Calculated properties

Na₄Zn₂FeCuF₁₂ in Cm, no. 8 by PBEsol (remark: doubtful) -> spin polarization ratio near the Fermi energy -93.16 %
Ba₂IrO₄ in I4/mmm, no. 139, (001) face, film 13.2 angstroms in thickness by r2SCAN -> surface energy per unit area 0.5 J/m^2
Ag₂FeSnSe₄ in Pmn2₁, no. 31, vanadium-on-Sn substitution, on 1 of 4 sublattice sites by HSE06 -> computed max. energy gap near EF 1.258 eV, computed HOMO-LUMO energy gap ΔEHL 1.258 eV, total magnetization of the cell 1 μB, maximum spin magnetic moment on a single atom 3.583 μB
Ba₂YZrO₆ in C2/m, no. 12, neutral O-site vacancy (V_O) (5-fold site), 30-atom host supercell, chemical potentials taken from the elemental phases by r2SCAN+D3(BJ) (remark: doubtful: it includes the strain energy of another functional's geometry) -> defect formation enthalpy ΔHf -0.1 eV
ScInSe₂ in R-3m, no. 166 by PBEsol -> atomic volume 24 A^3/atom
Ni₃ZnAl₂ in P4/mmm, no. 123, Cu-on-Al substitution (Cu_Al), on 1 of 8 sublattice sites by PBEsol -> substitution energy 1.2 eV
EuHgPb in P63mc, (10-10) surface, 17.2 Å film by PBEsol -> net spin moment 2.4 μ_B/atom
La₃Pd₂Si₂N₃ in I4/mmm, no. 139 by PET-OMAD-S (machine-learned potential) -> single-crystal elastic constant C11 189.5 GPa, single-crystal elastic constant C12 79.51 GPa, single-crystal elastic constant C13 92.30 GPa, single-crystal elastic constant C33 321.5 GPa, single-crystal elastic constant C44 -21.97 GPa
Ti4CO5 in C2/m by PBEsol -> K0 148 GPa
Ti4Co2Al5 in P2/m by PBEsol -> atomic volume 15 A^3/atom
Mg₂In₉Sn in P4/mmm, no. 123, neutral In-site vacancy (V_In) (site 4 of 4), 24-atom host supercell, chemical potentials taken from the elemental phases by TM (remark: doubtful: it includes the strain energy of another functional's geometry) -> defect formation enthalpy ΔHf 0.8 eV
LiSrMgSiN₃ in C2/m, no. 12 by HSE06 -> atomic volume 12 A^3/atom
ScRu₂Bi in Fm-3m, no. 225 by PET-MAD-S 1.6 (machine-learned potential) -> longitudinal acoustic velocity (polycrystalline average) 5.051 km/s, polycrystalline transverse sound velocity 2.898 km/s, Debye characteristic temperature from elastic data 372.9 K
Cr₃CN in Cmcm, no. 63, (110) face, film 5.3 angstroms in thickness by PET-OMat-S (machine-learned potential) -> surface energy per unit area 2.5 J/m^2
Ba₂CuZnO₄ in P4/mmm, no. 123, Li-on-Cu substitution (Li_Cu), on 1 of 4 sublattice sites by r2SCAN+SOC -> substitution energy -2.1 eV
K₂Ag₂GeS₄ in Fddd, no. 70 by LDA (remark: doubtful: it includes the strain energy of another functional's geometry) -> ΔEf -0.7 eV per atom
CdIn₂O₄ in I4₁/amd, no. 141, As-on-Cd substitution (As_Cd), on 1 of 4 sublattice sites by PBEsol -> substitution energy 1.9 eV
Sr₂ScAu₄Ga₃ in P-4m2, no. 115 by PBEsol -> density of electronic states g(E) within roughly 0.4 eV on either side of the Fermi level 0.586 states/eV per atom
LaAlGe in P6₃/mmc, no. 194, neutral antisite Al on the Ge sublattice (Al_Ge), 48-atom host supercell, chemical potentials taken from the elemental phases by HSE06 (remark: doubtful: it includes the strain energy of another functional's geometry) -> defect formation enthalpy ΔHf 0.4 eV
Ta₃AlC₂ MAX phase, Si-on-C substitution (Si_C), on 1 of 16 sublattice sites by PBEsol -> density of electronic states g(E) within roughly 0.4 eV on either side of the Fermi level 0.225 states/eV per atom
Ca₃Mg₃In₂Ga, (10-10)-oriented slab, approximately 14 Å thick, indexed in the ordered unit cell, with Li on the outermost Ca sites by r2SCAN -> WF 3.6 eV
BaSrNi₄Zn₆ in Amm2, no. 38 by SevenNet-l3i5 (machine-learned potential) -> ΔEf -0.3 eV per atom
VPd₆Cu₂ in C2/m, no. 12 by r2SCAN -> computed bandgap 0.0 eV
MnFe2Ga in Immm, (010) surface, 8.0 Å film by LDA (remark: doubtful: it includes the strain energy of another functional's geometry) -> surface energy per unit area 2.6 J/m^2